* MgPdSn (No. 216): the RPA on formation and cohesion (on PBEsol's orbitals) (remark: from white Sn) formation energy by the RPA -0.58 eV per atom
* TlNi2S3 (No. 63): r2SCAN+rVV10 energy of formation -0.31 eV/atom
* Hg3SbF6 (No. 162): r2SCAN+rVV10 volume 16.4 Å³/atom
* Nb4CoZn (No. 124): linear response in r2SCAN electron-phonon coupling λ in r2SCAN 0.73
* NdOBr (No. 129): r2SCAN+D4 (remark: 4f moments left out) net moment 0.00 μB/atom
* Rb2SbF5 (Cmcm): r²SCAN static permittivity 6.9
* RbAlSiS4 (No. 23): PBEsol density 2.34 g/cm³
* Li6GaAs3 (R-3c): r2SCAN+D4 net moment 0.00 μB/atom
* Si2AsPCl2 (No. 6): r2SCAN+D4 volume 23.7 Å³/atom
* LiTc2Pd2 (No. 166): r²SCAN volume 14.2 Å³/atom
* Lu3GaZr2F20 (No. 1): r²SCAN volume 15.9 Å³/atom
* CaAl2Se4 (No. 166): HSE06+D3 theoretical band gap 1.81 eV